Computed values

Q: What does r²SCAN on r²SCAN+rVV10 geometries give for a surface N atom (bonded to H and 2 Si; 0.4 Å below the adsorbate-free surface's top heavy atom) beside reacted SiMe3(NMe2) (split into C4H11NSi (on N and Si), H (on N) and CH3 (on Si)) on bare β-Si3N4 (0001) surface (adsorbed at an areal density of 0.67/nm²) (remark: the surface is metastable, as it has a lower form; other products may be lower)?
A: The atoms-in-molecules (AIM) charge on N in the ground state is -1.95 e and the q_Bader(N) with the core hole (hole charge included) is -1.56 e.